Calculated properties

According to DFT (PBEsol), a Sn2Ru(100) slab in No. 140 (thickness t = 6.4 Å) has a workfunction of 4.07 eV.
According to r2SCAN+SOC, lead replacing gallium in GaZnSc2 in No. 123 (1/8 substitution) has a substitution energy of 0.69 eV.
At the r2SCAN meta-GGA level, 9R-barium metagermanate in No. 166 shows an elastic modulus C33 of 328.4 GPa, an elastic modulus C44 of 53.88 GPa, a ν_VRH of 0.256, a longitudinal sound speed in the polycrystalline material of 5.886 km/s, a S-wave velocity of the polycrystalline material of 3.370 km/s and a Debye temperature from elastic constants of 472.9 K.
At the HSE06 hybrid DFT level, a (111) slab of Hf3Si (roughly 7 angstroms thick) (remark: doubtful: this k-mesh is coarse for a metal) shows a workfunction of 4.08 eV.
According to SCAN+rVV10, a sheet of BiAsSe3 (remark: doubtful) has an E_vac − E_VBM of 5.97 eV.
According to r2SCAN meta-GGA, the (010) face of güggenite (Cu2MgO3) (thickness t = 18.7 Å) has an electronic density of states near the Fermi level (within about 0.2 eV) of 0.441 states/eV per atom.
At the DFT (PBEsol) level, Ge substituting for Al in InAlPAs in I212121 (1 in 8) shows a substitution energy of 1.69 eV.
At the HSE06 hybrid DFT level, a (010) slab of HgCd2Te3 (roughly 14 Å in thickness, a {110} face of the cubic parent, outermost tellurium substituted with selenium) shows an E_vac − E_CBM of 4.21 eV.
At the DFT (PBEsol) level, a Nb3Hf2C2N3(100) slab in No. 12 (thickness t = 13.8 Å) shows a surface energy σ of 3.86 J/m².
At the TASK level, ZnSn2Bi in R3m shows an electronic density of states near the Fermi level (within about 0.2 eV) of 0.361 states/eV per atom and a mean magnitude of the group velocity on the Fermi surface of 9.947 10⁵ m/s.
At the rev-vdW-DF2 level, a neutral barium-site vacancy in Al2PtBa in No. 160 (32-atom supercell) shows an electronic density of states near the Fermi level (within about 0.4 eV) of 0.564 states/eV per atom.
According to r2SCAN meta-GGA, Ta3Zr5C4 in No. 8 has a B0 of 162 GPa.